amorphous InGaZnO4, Ga atom (bonded to 4 O; to 5 O without the defect; 3.53 Å from the defect) at an O vacancy holding two H (charge +2; as one H on metal and a hydroxyl; the missing O was bonded to 3 In and 1 Zn; nearest metals Zn at 1.7 Å, In at 2.2 Å, In at 2.3 Å, In at 2.5 Å and Zn at 3.0 Å)
functional: DFT-r2SCAN
remark: such values missed their lab check; a learned potential made the glass; the sign means little, as η is near 1
nuclear quadrupole coupling constant C_Q of ⁷¹Ga: -8.7 MHz
quadrupolar asymmetry parameter ηQ: 0.96